Computed values

Crystal  Space group  System  Functional  Remark  Result
Pt₃Mo  Pm3̄m  +1.5% biaxial strain in the (001) plane, other dimensions held  HSE  -  DOS within ~0.2 eV of E_F 0.556 states/eV per atom; near-E_F spin polarization 72.27 %; maximum atom-resolved spin moment 1.956 Bohr magnetons; strain energy 11.85 meV atom⁻¹; mean biaxial stress (tension positive) 7.940 GPa
In₂SiSTe₂  P3m1  -  r²SCAN  -  DOS within ~0.2 eV of E_F 0.228 states/eV per atom
Ag₂CaLi₂P₂  R3̄m  -1.6% biaxial strain in the (10-10) plane  r²SCAN  -  DOS within ~0.2 eV of E_F 0.073 states/eV per atom; strain energy 3.401 meV atom⁻¹; mean biaxial stress (tension positive) -1.845 GPa
GaFeMo  I4mm  -  rSCAN  doubtful  DOS within ~0.2 eV of E_F 0.690 states/eV per atom; avg. Fermi velocity v_F 3.170 10⁵ m/s
Ta4SnC2As  P-6m2  -  GGA-PBEsol  -  DOS within ~0.2 eV of E_F 0.403 states/eV per atom
CaIrSiSn  Cmc2₁  at 2 GPa  r²SCAN  -  DOS within ~0.2 eV of E_F 0.278 states/eV per atom
Fe₂NiSe₄  C2/m  -2.25% biaxial strain in the (001) plane  r²SCAN  -  DOS within ~0.2 eV of E_F 0.541 states/eV per atom; near-E_F spin polarization 4.78 %; maximum atom-resolved spin moment 2.798 Bohr magnetons; strain energy 6.523 meV atom⁻¹; mean biaxial stress (tension positive) -2.637 GPa
Mo2RhNi  P4/mmm  -  HSE  -  DOS within ~0.2 eV of E_F 0.616 states/eV per atom; avg. Fermi velocity v_F 5.153 10⁵ m/s; Voigt–Reuss–Hill shear modulus 135.7 GPa; Hill-averaged Young's modulus 350.7 GPa; C11 554.3 GPa; C12 106.0 GPa
IrOs₅  Amm2  -  LDA  -  DOS within ~0.2 eV of E_F 0.574 states/eV per atom
Ir₂Nb₃Zr₃  Pmm2  -  r2SCAN-L  -  DOS within ~0.2 eV of E_F 0.869 states/eV per atom
AlB2-type zirconium boride  -  -3% uniaxial strain along [1-100]  r²SCAN  -  DOS within ~0.2 eV of E_F 0.094 states/eV per atom; strain energy 16.65 meV atom⁻¹; uniaxial stress (+ tensile, − compressive) -17.74 GPa
BiY₂S₂  I4/mmm  -  WC  -  DOS within ~0.2 eV of E_F 0.439 states/eV per atom
Co₂S  Cmcm  -  SCAN+rVV10  -  DOS within ~0.2 eV of E_F 0.902 states/eV per atom
Mg6MnAs2  P-62m  +1.5% uniaxial strain along [0001]  HSE12s  -  DOS within ~0.2 eV of E_F 0.217 states/eV per atom; near-E_F spin polarization -75.18 %; maximum atom-resolved spin moment 4.442 Bohr magnetons
Ru₃Ge  P6₃/mmc  -  LDA  -  DOS within ~0.2 eV of E_F 1.501 states/eV per atom
Ta₂PtTe₆  P1̄  -  N12-SX  -  DOS within ~0.2 eV of E_F 0.314 states/eV per atom